When Sn-doped InP (F-43m, 6.1×10²⁰ cm⁻³, 3.12% of P sites substituted) (periodically repeated neutral impurity, at the pure host's r2SCAN+rVV10 lattice constants, SOC not included) is calculated with LAK on r2SCAN geometries (remark: not checked against measurements; its carriers are neither clearly free nor bound), the magnetic moment per dopant is 0.94 μB, the magnetic moment on Sn is 0.18 μB and the magnetic moment on Sn's neighbors is 0.10 μB.